{"compound": "Cr(CO)₆ on clean α-Al₂O₃(0001)", "system": "coverage 0.73 per nm², intact", "method": "r2SCAN+rVV10", "surface distortion energy [eV]": 0.16, "ΔE_def of the adsorbate [eV]": 0.04, "adsorbate-surface interaction energy E_int at the adsorbed geometry [eV]": -1.50, "nonlocal vdW term of the adsorption energy [eV]": -0.43}
{"compound": "H2S adsorbed on Si0.5Ge0.5(100), with OH on each dimer's Si and H on its Ge, on alternate sides of the row", "system": "coverage 0.82 per nm², intact", "method": "r2SCAN+rVV10", "remark": "one random arrangement of the alloy", "surface distortion energy [eV]": 0.03, "ΔE_def of the adsorbate [eV]": 0.00, "adsorbate-surface interaction energy E_int at the adsorbed geometry [eV]": -0.47, "nonlocal vdW term of the adsorption energy [eV]": -0.12, "zero-point vibrational energy difference upon adsorption [eV]": 0.06, "highest-frequency harmonic mode of the adsorbate [1/cm]": 2692}
{"compound": "H₂ on W(110) with one threefold-hollow O per two surface W atoms in a (2×1) arrangement", "system": "coverage 0.88 per nm², intact", "method": "r2SCAN+rVV10", "remark": "at best metastable, as a reacted form is lower in r2SCAN+rVV10", "surface distortion energy [eV]": 0.00, "ΔE_def of the adsorbate [eV]": 0.00, "adsorbate-surface interaction energy E_int at the adsorbed geometry [eV]": -0.06, "nonlocal vdW term of the adsorption energy [eV]": -0.04, "zero-point vibrational energy difference upon adsorption [eV]": 0.03, "highest-frequency harmonic mode of the adsorbate [1/cm]": 4385}
{"compound": "Hf(NEtMe)4 adsorbed on fluorinated monoclinic ZrO2(-111), with 18.0 F per nm²", "system": "coverage 0.75 per nm², intact", "method": "r2SCAN+rVV10", "remark": "partly dissociated, with a bond stretched by over 18%; the surface is metastable, as it has a lower form; a bond of the surface opens", "surface distortion energy [eV]": 2.43, "ΔE_def of the adsorbate [eV]": 2.10, "adsorbate-surface interaction energy E_int at the adsorbed geometry [eV]": -6.10, "nonlocal vdW term of the adsorption energy [eV]": -0.80}